First-principles data

Task: estimate the harmonic transition-state theory on r²SCAN+rVV10//rev-vdW-DF2 result for the reaction AlI3* → AlI2* + I* on Al/Ni-terminated NiAl(110) precovered with 3.2 PF3 per nm² (0.94 nm² cell) (remark: the same calculation in rev-vdW-DF2 missed its lab check on clean surfaces' barriers; it may split as it lands; the saddle has no imaginary mode on a rigid slab; the layer rearranges into a higher form than its reference, and a lower one may exist; an earlier saddle may be higher; may be too fast, as any rise to the separated fragments isn't counted).
Answer: base-10 logarithm of the forward reaction rate constant in s⁻¹ at 200 °C 12.5, base-10 logarithm of the forward reaction rate constant in s⁻¹ at 300 °C 12.4 and base-10 logarithm of the forward reaction rate constant in s⁻¹ at 400 °C 12.3

Task: estimate the harmonic transition-state theory on optB88-vdW//rev-vdW-DF2 result for the reaction Si2H6* → 2 SiH3* on Co/Si-terminated CoSi(100) precovered with 1.3 iPr-amd per nm² (1.56 nm² cell, iPr-amd: N,N'-diisopropylacetamidinate) (remark: the same calculation in rev-vdW-DF2 missed its lab check on clean surfaces' barriers; it may split as it lands; the barrier may be too high, as the path starts above the reactants' lowest state).
Answer: base-10 logarithm of the forward reaction rate constant in s⁻¹ at 200 °C 0.3, base-10 logarithm of the forward reaction rate constant in s⁻¹ at 300 °C 2.5 and base-10 logarithm of the forward reaction rate constant in s⁻¹ at 400 °C 4.1

Q: What does harmonic transition-state theory on RPBE//rev-vdW-DF2 give for the splitting of surface-bound CoI into adsorbed cobalt and iodine atoms on Co(0001)?
A: The base-10 logarithm of the forward reaction rate constant in s⁻¹ at 200 °C is 11.4, the base-10 logarithm of the forward reaction rate constant in s⁻¹ at 300 °C is 11.6, the base-10 logarithm of the forward reaction rate constant in s⁻¹ at 400 °C is 11.7 and the log10(k_rev/s⁻¹) at 300 °C, per site at unit coverages is 10.5.

Task: estimate the harmonic transition-state theory on r²SCAN+rVV10//rev-vdW-DF2 result for the reaction Al(CH3)3* → Al(CH3)2* + CH3* on Al-terminated θ-CuAl2(001) precovered with 3.8 (Cp) per nm² (surface cell area 1.83 nm²) (remark: the same calculation in rev-vdW-DF2 missed its lab check on clean surfaces' barriers; the surface itself rearranges; the barrier may be far too high, as the path may not begin at the reactant's lowest pose; the layer rearranges into a higher form than its reference, and a lower one may exist; the search may have missed a lower arrangement of the layer).
Answer: base-10 logarithm of the forward reaction rate constant in s⁻¹ at 200 °C -5.1, base-10 logarithm of the forward reaction rate constant in s⁻¹ at 300 °C -2.2 and base-10 logarithm of the forward reaction rate constant in s⁻¹ at 400 °C -0.2

Q: What does harmonic transition-state theory on r²SCAN+rVV10//rev-vdW-DF2 give for the dissociation of adsorbed CCHC to adsorbed CHC and C on the Rh(211) surface with atomic oxygen preadsorbed at a coverage of 19.7 nm⁻² (surface cell area 1.07 nm²) (remark: the same calculation in rev-vdW-DF2 missed its lab check on clean surfaces' barriers; the surface itself rearranges; the energy of spin polarization is rev-vdW-DF2's; the layer rearranges into a higher form than its reference, and a lower one may exist; may include a further rebuilding of the surface; the slab's lower magnetic state isn't used)?
A: The base-10 logarithm of the forward reaction rate constant in s⁻¹ at 200 °C is -9.3, the base-10 logarithm of the forward reaction rate constant in s⁻¹ at 300 °C is -5.2 and the base-10 logarithm of the forward reaction rate constant in s⁻¹ at 400 °C is -2.4.

Q: What does harmonic transition-state theory on r²SCAN+rVV10//rev-vdW-DF2 give for the reaction Ru(Me-amd)2(CO)2* → Ru(Me-amd)2(CO)* + CO* on Ru(0001) precovered with 3.8 NH per nm² (1.59 nm² cell, Me-amd: N,N'-dimethylacetamidinate) (remark: the same calculation in rev-vdW-DF2 missed its lab check on clean surfaces' barriers; may be too fast, as any rise to the separated fragments isn't counted)?
A: The base-10 logarithm of the forward reaction rate constant in s⁻¹ at 200 °C is 9.7, the base-10 logarithm of the forward reaction rate constant in s⁻¹ at 300 °C is 10.3, the base-10 logarithm of the forward reaction rate constant in s⁻¹ at 400 °C is 10.8 and the base-10 logarithm of the reaction probability per incident gas molecule at 300 °C, if not blocked by the layer is 0.0.

Q: What does harmonic transition-state theory on rev-vdW-DF2 give for dissociation of adsorbed Si(CH3)3 into adsorbed Si(CH3)2 and CH3 on Al/Cu-terminated η2-CuAl(001) (axis setting b < c < a) (remark: this method missed its lab check on barriers)?
A: The base-10 logarithm of the forward reaction rate constant in s⁻¹ at 200 °C is 3.7, the base-10 logarithm of the forward reaction rate constant in s⁻¹ at 300 °C is 5.3, the base-10 logarithm of the forward reaction rate constant in s⁻¹ at 400 °C is 6.4 and the log10(k_rev/s⁻¹) at 300 °C, per site at unit coverages is 4.2.

Q: What does harmonic transition-state theory on r²SCAN+rVV10//rev-vdW-DF2 give for the reaction TiF4* → TiF3* + F* on Al-terminated γ-TiAl(110) precovered with 8.8 H per nm² (1.37 nm² cell) (remark: the same calculation in rev-vdW-DF2 missed its lab check on clean surfaces' barriers; the slab's lower magnetic state isn't used; may be too fast, as any rise to the separated fragments isn't counted)?
A: The base-10 logarithm of the forward reaction rate constant in s⁻¹ at 200 °C is -0.7, the base-10 logarithm of the forward reaction rate constant in s⁻¹ at 300 °C is 1.8, the base-10 logarithm of the forward reaction rate constant in s⁻¹ at 400 °C is 3.5 and the base-10 logarithm of the reaction probability per incident gas molecule at 300 °C, if not blocked by the layer is 0.0.